First-principles data

Calculations on YCdAl intermetallic (P63/mmc) with PBEsol yield an E_f of -0.42 eV/atom.

With optB88-vdW, we obtain for Y2ScHf3Ir6 intermetallic (Immm) (remark: doubtful: it includes the strain energy of another functional's geometry) an E_f of -0.95 eV/atom.